Computed values

Formula & System & Method & Remark & Result \\
\hline
an isolated pair of neutral Cl and Cd atoms & lowest electronic state found, relative to the separate atoms & scalar-relativistic MP2 & not checked against measurements & interaction energy at a separation of 1.4 Å 21.67 eV; interaction energy at a separation of 1.5 Å 13.49 eV; interaction energy at a separation of 1.6 Å 7.914 eV; interaction energy at a separation of 1.8 Å 1.689 eV; interaction energy at a separation of 2 Å -0.885 eV; interaction energy at a separation of 2.2 Å -1.733 eV \\
Cu on Os(0001) in pseudomorphic registry & 2 ML coverage & r2SCAN+rVV10 & - & work function Φ 4.40 eV; shortest distance between the first layer and substrate Os atoms 2.64 angstrom; first-layer Bader charge per atom 0.09 e; unsigned Hirshfeld spin moment per atom in the outermost layer 0.00 μB; d-band center (ε$_{d}$) of the topmost layer relative to E$_{F}$ -2.37 eV \\